Calculated properties

| Formula | Symmetry | System | Method | Remark | Gallium-69 contact hyperfine constant [MHz] | Ga-69 dipolar hyperfine constant A_dip (A∥ = A_iso + 2A_dip) [MHz] |
|---|---|---|---|---|---|---|
| monoclinic gallium oxide | - | Li-Li pair (Li_Ga–Li_i), charge 0, spin 1/2, on the Ga site with 4 O at a mean 1.84 Å, about C1 symmetry, nucleus: Ga with 4 O at 1.82 to 1.87 Å, 3.26 Å from the atom with the most spin | r2SCAN on HSE06 geometries | a lower, rearranged state exists; the isotropic part lacks core polarization; in a test radical the isotropic part was over 25% off the all-electron value | -23.2 | 0.62 |
| GaN (gallium nitride) | - | Be-Zn pair (Be_Ga–Zn_Ga), charge -1, spin 1/2, about C1 symmetry, nucleus: Ga with 4 N at 1.94 to 1.95 Å, 1.95 Å from the atom with the most spin | HSE06 | the isotropic part lacks core polarization | -101 | -1.04 |
| GaAs (gallium arsenide) | - | Ga-Ga pair (Ga_As–Ga_As), charge -1, spin 1/2, about C1 symmetry, nucleus: Ga with 4 Ga at 2.39 to 2.55 Å, part of the defect and with the most spin | DD-PBE0 on HSE06 geometries | sensitive to the k-mesh; rough, as it's sensitive to the k-mesh; the isotropic part lacks core polarization | -48.3 | 59.1 |
| zinc-blende GaP | F-43m | Pt on Ga's site, charge -2, spin 1/2, about Cs symmetry, nucleus: Ga with 4 P at 2.32 to 2.38 Å, 3.72 Å from the atom with the most spin, mean of 3 alike | DD-PBE0 on HSE06 geometries | the isotropic part lacks core polarization | 117 | 5.21 |